Re$_4$Fe$_2$PdNi$_3$ intermetallic (P4mm) by MACE-MPA-0 (machine-learned potential) (remark: without LO-TO splitting) => top zone-centre optical mode 228 cm^-1
sodium tin iodide Na$_2$SnI$_4$ (Cmmm) by PET-OMat-S (machine-learned potential) (remark: without LO-TO splitting) => top zone-centre optical mode 153 cm^-1
Hf$_4$MnRu intermetallic (Pmmn) by PET-OMat-S (machine-learned potential) (remark: without LO-TO splitting) => top zone-centre optical mode 229 cm^-1
Hf$_3$Si$_3$N$_8$ (C2) by PET-OMAD-S+D3(BJ) (machine-learned potential) (remark: without LO-TO splitting) => top zone-centre optical mode 949 cm^-1